Computed values

Formula  Space group  Case  Theory  Remark  Calculated min. direct gap [eV]  observed
monoclinic PSe2  C2, no. 5  -  vdW-DF-cx  doubtful: it relaxed to a cell whose proportions differ from the given one's by over 8%  1.077  -
Au2AlGaS4  I-4  -  OFR2  -  0.504  -
Sb2S3  R-3m  -  MN12-SX  -  0.999  Sb2S3 (Pnma): smallest direct gap 1.72 eV (single crystal, direct, optical absorption)
monoclinic BiLaO2Se  P21/m, no. 11  -1.5% uniaxial strain along [001]  HSE  -  3.445  -
HfZrSnS6  Cm  -1% biaxial strain in the (001) plane  rVV10  -  1.155  -
Li2O  P42/mnm  +3% biaxial strain in the (001) plane  HSEsol  -  4.611  -
LaSbS2F2  Pmn21  +1.5% biaxial strain in the (001) plane  DD-r²SCANH  -  2.928  -
trigonal Cd2BeSe3  P3m1, no. 156  -  DFT-LDA  -  0.789  -